Computed values

## hydroxylated monoclinic HfO2(-111), with 2.3 terminal OH and 2.3 bridging OH per nm², band of the antisymmetric C-H stretch of CH3 bonded to In (4 modes per cell) at the reacting site after the step O-H* + InMe3 → O-InMe2* + CH4, 1.3 nm² cell
DFT-PBEsol results
remark: not checked against measurements; another conformer than in r2SCAN+rVV10; noisy force constants; the product may have lower forms
infrared intensity per cell for polarization perpendicular to the surface: 1.7 km/mol

## a-In–Ga–Zn–O with cation ratio In:Ga:Zn = 4:1:1, O atom (bonded to 2 In and 1 Ga; 2.96 Å from the defect) at interstitial H (charge +1; as a hydroxyl; nearest metals Zn at 2.4 Å, Ga at 2.5 Å, In at 2.6 Å, In at 2.8 Å and In at 2.9 Å)
DFT-r2SCAN results
remark: not checked against measurements; a learned potential made the glass; without the cell's charged background, about 0.2 eV higher per unit of positive charge; with the core hole its sign may differ
initial-state O 1s binding energy relative to the average for oxygen in the defect-free film: 0.56 eV
defect-induced initial-state shift in the O 1s binding energy of the same atom: 0.21 eV

## amorphous InZnO_x (In/Zn = 1/5), Zn atom (bonded to 4 O; 3.78 Å from the defect) at an O vacancy holding two H (charge +2; as one H on metal and a hydroxyl; the missing O was bonded to 2 In and 2 Zn; nearest metals Zn at 1.9 Å, Zn at 1.9 Å, In at 2.6 Å, In at 2.9 Å and Zn at 3.3 Å)
DFT-r2SCAN results
remark: such values missed their lab check; a learned potential made the glass
C_Q (e²qQ/h) of ⁶⁷Zn: 14.4 MHz
EFG asymmetry parameter η: 0.34

## SiH3 adsorbed on Rh(111) precovered with 2.5 Me-amd per nm², 1.57 nm² cell, Me-amd: N,N'-dimethylacetamidinate
r2SCAN+rVV10//rev-vdW-DF2 results
remark: the same calculation in rev-vdW-DF2 missed its lab check on clean surfaces; a bond is so stretched that an adsorbate may be little more than its pieces; the slab's lower magnetic state isn't used
ΔE_form (ref. SiH4(g) and H2(g)): -2.71 eV

## nitrogen dangling bond with two Si neighbours and one Al neighbour plus an added H atom, near the interface of Si3N4 grown on the polar faces of Al0.25Ga0.75N, 1.1 Å on the a-Si3N4 side of interface 1, Al0.25Ga0.75N(0001) metal face
HISS results
remark: one site in one model; the carrier is trapped on other atoms nearby; a lower structure may be missing; not checked against measurements
binding energy with respect to atomic H (positive = exothermic binding), q = 0 → 0: 4.57 eV
H BE w.r.t. isolated atom (Fermi level at Al0.25Ga0.75N VB maximum, positive = bound): 4.57 eV

## α-cristobalite SiO2(101) with 4.9 Si-H per nm², O atom (in C5H9O2; bonded to C, and to Si of the surface; accepting an H bond from O) of reacted acetylacetone (enol) (turned into C5H9O2 (with H from the slab, on Si)), coverage 0.61 per nm²
HSE06 ΔSCF on r2SCAN+rVV10 geometries results
remark: not checked against measurements; other products may be lower
O 1s binding energy shift relative to O bonded to C in gas-phase acetylacetone: 0.34 eV

## the aqueous cleavage of the Si-O bond of Si(CH2Cl)(CH3)2-OSiH3 (a cluster model of a silylated oxide or low-k film) by HF2⁻, 3 further explicit waters, etchant at 1 mol/L, associative path
ωB97M-V/C-PCM//B3LYP-D4 results
remark: this method missed its lab check
Gibbs free energy of association of the separated reactants into the reactant complex at 25 °C: 35.2 kJ mol⁻¹
free energy of activation from the separated reactants to the first transition state at 25 °C (Si–F bond formation with 2 hydrogen transfers): 81.1 kJ mol⁻¹
relative Gibbs energy of the intermediate adduct (25 °C, separated reactants taken as zero): 75.5 kJ mol⁻¹
G_rel of the product complex (25 °C, reference: infinitely separated reactants): 43.7 kJ mol⁻¹

## cubic diamond (carbon), substitutional N adjacent to a C vacancy (N_C–V_C), charge 0, spin 1/2, about Cs symmetry, nucleus: C with 4 C at 1.53 to 1.55 Å, 2.42 Å from the atom with the most spin, mean of 2 alike, the lower in isotropic coupling's size of 2 such
r2SCAN on HSE06 geometries results
remark: may be spin-contaminated; in a test radical the isotropic part was over 25% off the all-electron value
isotropic ¹³C hyperfine coupling constant: 36.6 MHz
axial component b of the carbon-13 hyperfine tensor (A∥ = a + 2b): 5.13 MHz

## intermediate of the gas-phase ligand exchange W((CH3)3CN)2(N(CH3)2)2 + AlH3 → WH((CH3)3CN)2(N(CH3)2) + AlH2(N(CH3)2), singlet, with both the reactant and the product bonds
r2SCAN-D4//ωB97X-D3(BJ) results
remark: not checked against measurements
enthalpy change from the free reactants at 298 K: -137.0 kJ mol⁻¹

## iridium in No. 225, randomly placed S atoms on Ir sites, 12.0 defects per 100 lattice sites
LDA on PBEsol geometries results
remark: many defects may have changed form on relaxing; not fully relaxed
DOS at E_F: 0.88 states/(eV atom)

## amorphous-phase InGaZnO4, O atom (bonded to 2 In and 2 Ga; 2.93 Å from the defect) at interstitial H (charge -1; as a hydroxyl; nearest metals Ga at 2.6 Å, Ga at 2.7 Å, In at 2.9 Å, Ga at 3.0 Å and Ga at 3.4 Å)
DFT-r2SCAN results
remark: such values missed their lab check; a learned potential made the glass; metals trap two of the electrons, and in HSE06 such forms are almost never as stable as charge +1; includes a lasting rearrangement of the glass
C_Q (e²qQ/h) of ¹⁷O: -2.00 MHz
EFG asymmetry parameter η: 0.44

## rhodium monosilicide in No. 62, substitutional Ir impurity at the Si site (Ir_Si), Δμ_i ≤ 0 and vacancy E_f ≥ 0 as the only bounds on the rich limits, no limits from other compounds
PBEsol on r2SCAN geometries results
remark: not checked against measurements; may not be converged with the cell's size
defect formation energy of dissolved Ir, Rh-rich chemical potentials, bulk Ir reference: 2.14 eV
defect formation energy of dissolved Ir, Si-rich chemical potentials, bulk Ir reference: 3.91 eV

## amorphous InZnO_x (In/Zn = 2/1), Zn atom (bonded to 4 O at 1.90 to 2.09 Å) (the lower in coupling of 2 such), non-defective cell, melt-quench realization 7
r2SCAN with semicore states results
remark: such values missed their lab check; a learned potential made the glass
C_Q (e²qQ/h) of ⁶⁷Zn: -25.9 MHz

## (2×1)-reconstructed Ge(100) surface with each dimer atom capped by one H, O atom (in HO3; bonded to H and O) of reacted O3 (turned into HO3 (with H from the slab, on Ge)), adsorbed at an areal density of 0.78/nm²
r2SCAN ΔSCF on r2SCAN+rVV10 geometries results
remark: not checked against measurements; other products may be lower; less sure, as electrons probably drifted into a level that the hole pulls down
O 1s core-level shift (CLS) from O bonded to O in the free O3 molecule: -4.10 eV
final-state effect on the oxygen 1s core-level shift from oxygen bonded to another O atom in an isolated O3 molecule: -2.52 eV

## the reactant complex of the gas-phase ligand exchange ReF6 + AlH3 → ReHF5 + AlH2F, doublet
PBE0-D3(BJ)//ωB97X-D3(BJ) results
remark: not checked against measurements; strong spin-orbit coupling is left out
enthalpy change from the free reactants at 298 K: -24.0 kJ mol⁻¹

## N on O's site with added H near the interface of amorphous Al2O3 on amorphous InGaZnO4, 6.5 Å into the amorphous InGaZnO4 from interface 1
TASK results
remark: one site in one model; a metastable level in HSE06; the glass itself may hold the carrier; the passivant doesn't stay bonded at the defect; includes a wider rearrangement of the stack; an unsure charge correction; its depth differs with its charge; the same calculation in HSE06 missed its lab check
Fermi level above the amorphous InGaZnO4 VBM at which charge states +6 and +5 have equal formation energy: 1.60 eV
Fermi level above the amorphous InGaZnO4 VBM at which charge states +5 and +4 have equal formation energy: 0.30 eV

## a-In–Ga–Zn–O with cation ratio In:Ga:Zn = 1:4:1, O atom (bonded to 1 In, 2 Ga and 1 Zn at 1.88 to 2.29 Å), non-defective cell, melt-quench realization 5
LAK on r2SCAN geometries results
remark: such values missed their lab check; a learned potential made the glass
C_Q (e²qQ/h) of ¹⁷O: -3.96 MHz

## diffusive transport of niobium along the Rh(111)/TiN(111) coincidence interface (TiN terminated by Ti), commensurate 16:13 interface supercell, rotated 13.9°, TiN strained -0.4%/-0.4%
RPBE results
remark: the same calculation in r2SCAN missed its lab check; an idealized interface; metastable, as the host can rebuild around the defect
E(Nb_Rh + V_Rh pair) − E(most stable Nb state there): 1.18 eV

## first intermediate in the aqueous cleavage of the Si-O bond of Si(OH)3-OB(OH)2 (a cluster model of borosilicate glass) by HF2⁻ with NH4⁺, 3 further explicit waters, etchant at 1 mol/L, its parts already together, associative path; at this point: adduct
ωB97M-V/SMD//B3LYP-D4 results
WBI of the Si–O bond to the leaving group: 0.54
IAO atomic charge at the Si centre: 1.91 e
IAO charge on the leaving O: -0.89 e
Wiberg index of the Si–F bond just formed: 0.49

## amorphous Al2O3 with 7.2 F per nm², As atom (bonded to 3 H, and to Al of the surface) of intact adsorbed AsH3, coverage 0.90 per nm²
r2SCAN on r2SCAN+rVV10 geometries results
remark: one small patch, and a learned potential made the glass; the surface is metastable, as it has a lower form
Bader atomic charge q(As) in the electronic ground state: 0.62 e
net Bader charge of the core-ionized arsenic atom, core-hole charge included: 0.48 e
Bader electrons gained by the adsorbate upon core-hole creation (overestimates the charge transfer): 0.12

## isolated Pd adatom on H-covered Ru(0001) (1 ML H, fcc sites)
RPBE results
remark: the same calculation in r2SCAN+rVV10 missed its lab check on metal adatoms
E_ad, free-atom reference (negative for exothermic adsorption): -2.359 eV

## beta-Si3N4 in P63/m, Bi on Si's site, charge -1, Bi relaxed off the site, like an interstitial beside a vacancy, no free-carrier scattering, 1e20 defects/cm³
HSE06 (partly with r2SCAN force constants) + T-matrix and Boltzmann transport results
remark: the same calculation in r2SCAN missed its lab check on dopants that give free carriers; the defect's scattering is probably a little low; this method makes the pure crystal's conductivity far too high
phonon thermal conductivity normal to the c-axis at 300 K: 39.5 W/m·K
c-axis lattice thermal conductivity κ_L at 300 K: 72.6 W/m·K

## amorphous In-Ga oxide (In:Ga = 2:1), O atom (neighbours Ga at 1.93 Å (which has 5 O), In at 2.12 Å (6 O), In at 2.23 Å (6 O), In at 2.26 Å (6 O)), defect-free, quenched sample 3
r2SCAN ΔSCF results
remark: not checked against measurements; a learned potential made the glass
E_B(O 1s) − ⟨E_B(O 1s, defect-free film)⟩: 0.10 eV

## cubic SiC (3C, F-43m) with 3.12% of the silicon atoms replaced by titanium (1.5×10²¹ cm⁻³), periodically repeated neutral dopants, lattice constants fixed at the undoped r2SCAN values, no SOC
HSE06 on r2SCAN geometries results
remark: not checked against measurements
VBM shift upon doping, with host-core alignment: -0.105 eV
spectral weight P_Km(k) of the valence band edge state: 97 %
Ti-projected weight of the valence-band edge: 2.3 %
dopant-induced CB edge shift (host-core reference): -0.003 eV
spectral weight retained by the conduction band edge: 92 %
projection of the CBM state onto Ti: 6.8 %

## gas-phase dissociation B(NH2)(NHtBu)2⁺ → B(NH2)(NHtBu) + NHtBu⁺ (rearranged)
ωB97M-V//ωB97X-D3(BJ) results
remark: not checked against measurements
fragmentation energy at 0 K: 2.22 eV

## aqueous conversion of [Ga(C5H8NO2)(H2O)4]²⁺ (octahedral, singlet, ligand bound by 1 amine N and 1 carboxyl O) to [Ga(C5H9NO2)(OH)(H2O)3]²⁺ (trigonal bipyramidal, singlet, ligand bound by 1 carboxyl O, protonated at amine N), balanced by liquid water; ligand, in any protonation state: L-prolinate
ωB97M-V/SMD//B3LYP-D4 with no outer waters results
remark: not checked against measurements
ΔG°(25 °C): 16.5 kJ mol⁻¹

## amorphous In-Ga-Zn oxide (In:Ga:Zn = 2:3:1), O atom (neighbours Ga at 1.85 Å (which has 4 O), In at 2.09 Å (5 O), In at 2.21 Å (5 O); 2.16 Å from the defect) at an O vacancy (charge +1; the missing O was bonded to 1 In and 2 Ga; nearest metals Ga at 1.8 Å, In at 2.0 Å, Ga at 2.2 Å, Zn at 3.0 Å and In at 3.2 Å)
HSE06 on r2SCAN geometries results
remark: not checked against measurements; a learned potential made the glass; this form is never the stable one in HSE06
¹⁷O isotropic hyperfine coupling constant: -54.7 MHz
smallest-magnitude principal value of the ¹⁷O hyperfine tensor: -42.7 MHz
¹⁷O hyperfine tensor eigenvalue of second-largest magnitude: -42.9 MHz
principal value of A(¹⁷O) with the largest magnitude: -78.4 MHz

## β-gallia, substitutional vanadium impurity at the Ga site, charge +1, spin 1/2, on the Ga site with 6 O at a mean 2.00 Å, about Cs symmetry, nucleus: O with 1 V at 1.87 Å and 2 Ga at 1.89 Å, 1.87 Å from the atom with the most spin
DD-PBE0 on HSE06 geometries results
isotropic ¹⁷O HFCC: 6.14 MHz
electron–nuclear dipolar coupling constant T for ¹⁷O (A∥ = A_iso + 2T): 1.62 MHz
¹⁷O NQCC: 4.84 MHz
N↑ − N↓ in the atom's Voronoi cell: -0.022 electrons

## amorphous InZnO_x (In/Zn = 1/3), O atom (bonded to 2 In and 1 Zn; 3.99 Å from the defect) at interstitial H (charge -1; as H on metal; nearest metals Zn at 1.6 Å, Zn at 2.4 Å, Zn at 2.4 Å, Zn at 2.7 Å and Zn at 3.2 Å)
DFT-r2SCAN results
remark: such values missed their lab check; a learned potential made the glass; usually not the lowest form at this charge; includes a lasting rearrangement of the glass
C_Q (e²qQ/h) of ¹⁷O: 4.81 MHz
EFG asymmetry parameter η: 0.14

## 3C-carborundum, substitutional Al impurity at the Si site adjacent to a C vacancy (Al_Si–V_C), most stable geometry for each charge state
DFT-HSE06 results
remark: not checked against measurements
V_rel (q = 0): 1.3 Å3
min. slope of formation energy vs. (001) biaxial tensile strain across orientational variants of the defect, charge 0: -65 meV/%
upper bound over defect orientations of the formation energy change per unit tensile biaxial strain in the (001) plane, defect charge 0: 56 meV/%
strain derivative of the defect formation energy for uniaxial stress along [110] (tensile strain positive), charge state 0, minimum over defect orientations: -77 meV/%
strain sensitivity of the defect formation energy under [110] uniaxial tensile stress, signed maximum over orientations (q = 0): 48 meV/%

## elemental silicon in No. 227, interstitial He at the 90° Shockley partial, Burgers vector 1/6⟨112⟩, line along ⟨110⟩, glide plane (111), core structure: glide set, with the double-period reconstruction, one defect per 15.4 Å of line
dielectric-dependent r2SCAN hybrid on r2SCAN geometries results
remark: the same calculation in r2SCAN missed its lab check
dislocation binding energy of the defect with charge 0, positive if attractive: 0.56 eV

## reaction AlH3(N(CH3)3)* → AlH3* + N(CH3)3* on Al-terminated θ-CuAl2(001) precovered with 2.2 Me-amd per nm², 1.83 nm² cell, Me-amd: N,N'-dimethylacetamidinate
RPBE//rev-vdW-DF2 results
remark: the layer has a lower arrangement that the search missed; the layer rearranges into a higher form than its reference, and a lower one may exist; no saddle, and the path may rise further
apparent barrier along the proposed path, referenced to the gas-phase reactant: 1.64 eV